Computed values

formula & symmetry & system & theory & remark & result \\
\hline
Al$_{2}$O$_{3}$ film on the Al$_{0.25}$Ga$_{0.75}$N(0001) substrate & - & N atom (bonded to 3 Ga at 1.86 to 1.88 Å; 0.0 Å from the defect's centre; 1.0 Å into the Al0.25Ga0.75N from the interface at the N face (000-1) of Al0.25Ga0.75N) at an N dangling bond (backed by three Ga) (charge -1; 1.0 Å into the Al0.25Ga0.75N from the interface at the N face (000-1) of Al0.25Ga0.75N) in a stack & PBEsol ΔSCF on HSE06 geometries & atoms' shifts narrowly missed their lab check; one small model of the interface; the glass has partly ordered & core-level N 1s binding-energy shift (relative to the mean line inside the Al0.25Ga0.75N without the defect) -1.46 eV; initial-state part of the N 1s shift (relative to the mean line inside the Al0.25Ga0.75N without the defect) -1.37 eV; final-state (screening) part of the N 1s shift (relative to the mean line inside the Al0.25Ga0.75N without the defect) -0.09 eV \\
gas-phase abstraction SiH(N(CH3)2)3 + NH2 → SiH(N(CH2)(CH3))(N(CH3)2)2 + NH3 & - & - & transition-state theory with Eckart tunneling on ωB97M-V//ωB97X-D3(BJ) & - & log10 of the reaction probability per collision (100 °C, high-pressure limit) -5.5; log10 of the reaction probability per collision (200 °C, high-pressure limit) -5.3; log10 of the reaction probability per collision (300 °C, high-pressure limit) -5.0; log10 of the reaction probability per collision (400 °C, high-pressure limit) -4.8 \\
4H-SiC & P6$_{3}$mc & pair made of a beryllium atom occupying a silicon lattice site and a nitrogen atom occupying a carbon lattice site, 4H polytype, charge 0, spin 1/2, on the hexagonal site of C and the hexagonal site of Si, about Cs symmetry, nucleus: C with 3 Si at 1.86 Å, with the most spin & r2SCAN on HSE06 geometries & in a test radical the isotropic part was over 25% off the all-electron value & isotropic ¹³C hyperfine coupling a 91.9 MHz; axial ¹³C hyperfine coupling b (A∥ = a + 2b) 46.2 MHz \\
oxygen vacancy near the a-HfO$_{2}$/a-Al$_{2}$O$_{3}$ interface & - & distance from interface 1 into the amorphous HfO$_{2}$: 1.9 Å & DFT (r2SCAN) & one site in one model; one charge is only metastable; the glass itself may hold the carrier; the defect moves or rebonds away from this site; a lower structure may be missing; the same calculation in HSE06 missed its lab check & transition level above valence band of amorphous HfO2 (+2/+1) 4.67 eV \\
third intermediate in the aqueous cleavage of the Si-Si bond of SiF3-SiF3 (a cluster model of silicon) by F⁻ & - & 3 further explicit waters, etchant at 1 mol/L, associative path; at this point: with the bond broken and a new group on the center & B3LYP-D4/C-PCM & - & Si-Si distance (bond to the leaving group) 5.454 Å; Si-O distance (new bond) 1.707 Å; angle between the new bond and the bond to the leaving group 43 degrees \\
gaseous MoOBr2 & - & name: dibromooxomolybdenum & binary-encounter-Bethe (BEB) theory on G0W0 levels//ωB97X-D3(BJ) & not checked against measurements & total electron-impact ionization cross section at 70 eV 14.5 Å²; total electron-impact ionization cross section at 100 eV 13.9 Å²; total electron-impact ionization cross section at 200 eV 10.8 Å²; total electron-impact ionization cross section at 500 eV 6.30 Å²; total electron-impact ionization cross section at 1000 eV 3.80 Å² \\
hydroxylated (101) face of α-cristobalite SiO$_{2}$ with 4.9 OH nm⁻² present as single silanols & - & band of the O-H stretch of hydrogen-bonded OH bonded to Si (2 modes per cell) at the reacting site before the step Hf-O-H* + SiH(NMe2)3 → Hf-O-SiH(NMe2)2* + HNMe2 (earlier: HfCl4 binds at O-H and loses Cl as HCl, then H2O replaces the grafted group's Cl with OH, releasing HCl (three times)), 1.6 nm² surface cell & DFT (PBEsol) & not checked against measurements; rough, from few k-points & infrared intensity (per cell, summed over both in-plane directions) 3400 km/mol \\
WSe$_{2}$ (monolayer) & - & one impact of a neutral 25 eV Kr atom, incident along the normal, aimed at a point 0.1 Å from the highest W atom, on a line that passes 1.84 Å from Se at the top and 1.87 Å from Se at the top, slab at 0 K, at the moment of the greatest force on the projectile & RPBE on r2SCAN geometries & not checked against measurements; one trajectory, not a mean & potential energy (relative to the slab at rest and the projectile far away) 15.04 eV \\